First-principles data

DFT-PBEsol predicts that the Ba-La-Zn compound BaLa$_2$Zn$_2$ [No. 65] (in the BaCa$_2$Zn$_2$ lattice) has a DOS near E$_F$ (about ±0.2 eV) of 1.762 states/eV per atom.
rMS-RPBEl predicts that the Zr-Cu-Ga compound ZrCu$_2$Ga [No. 225] has a DOS near E$_F$ (about ±0.2 eV) of 0.289 states/eV per atom and an average v$_F$ of 7.727 10⁵ m/s.
r2SCAN-L predicts that SnTaS$_3$Se [No. 156] has a DOS near E$_F$ (about ±0.2 eV) of 0.361 states/eV per atom.
DFT-PBEsol predicts that the Co-Pt-Fe compound CoPtFe [No. 44] has a DOS near E$_F$ (about ±0.2 eV) of 1.118 states/eV per atom, an average v$_F$ of 2.749 10⁵ m/s, a spin polarization around the Fermi energy of -61.06 %, a G$_{VRH}$ of 84.71 GPa, a VRH-averaged elastic modulus E of 226.3 GPa and a maximum local spin moment of 2.746 μ_B.
r2SCAN+SOC predicts that the Ta-Nb-W-Ru compound TaNbWRu [No. 99] has a DOS near E$_F$ (about ±0.2 eV) of 0.390 states/eV per atom and an average v$_F$ of 3.761 10⁵ m/s.
DFT-HSE06 gives Ti$_2$PtRhCu$_2$Al$_2$ [No. 115] (remark: doubtful: the average over energy may be far from the value at the Fermi level itself, and can even change the other way) a DOS near E$_F$ (about ±0.2 eV) of 0.513 states/eV per atom.
DFT (LDA) gives Pd2AgSn [P4/mmm] a DOS near E$_F$ (about ±0.2 eV) of 0.461 states/eV per atom.
DFT-HSE06 gives the W-Mo compound WMo$_8$ [No. 139] (biaxial ε$_∥$ = +3.6%, (100) plane) a DOS near E$_F$ (about ±0.2 eV) of 0.448 states/eV per atom, a strain energy E$_s$ of 71.13 meV per atom and a mean in-plane normal stress in the tension-positive convention of 19.23 GPa.
vdW-DF predicts that ZrV$_2$S$_3$Se$_3$ [No. 156] has a DOS near E$_F$ (about ±0.2 eV) of 0.503 states/eV per atom, a spin polarization around the Fermi energy of 75.79 % and a maximum local spin moment of 1.301 μ_B.
DFT-PBEsol gives TaNbAg3 [Cmcm] (remark: doubtful) a DOS near E$_F$ (about ±0.2 eV) of 0.844 states/eV per atom.
DFT-r2SCAN predicts that Zr$_3$NbGa$_2$C$_2$ (zirconium niobium gallium carbide) [No. 156] (in the Zr$_3$NbAl$_2$C$_2$ lattice) has a DOS near E$_F$ (about ±0.2 eV) of 0.343 states/eV per atom.
DFT-HSE06 gives MoNiSi$_2$ (molybdenum nickel silicide) [No. 129] a DOS near E$_F$ (about ±0.2 eV) of 0.110 states/eV per atom.
DFT-r2SCAN predicts that the Mg-Zr-Cu compound Mg$_2$ZrCu [No. 139] has a DOS near E$_F$ (about ±0.2 eV) of 0.451 states/eV per atom.
r2SCAN+rVV10 gives Zr$_2$V$_2$CN$_3$ [No. 6] a DOS near E$_F$ (about ±0.2 eV) of 0.353 states/eV per atom.
DFT (LDA) gives HfV2B6 [P6/mmm] a DOS near E$_F$ (about ±0.2 eV) of 0.357 states/eV per atom.
PBEsol+SOC predicts that the Mg-Ru-Ga compound MgRuGa [No. 107] has a DOS near E$_F$ (about ±0.2 eV) of 0.523 states/eV per atom.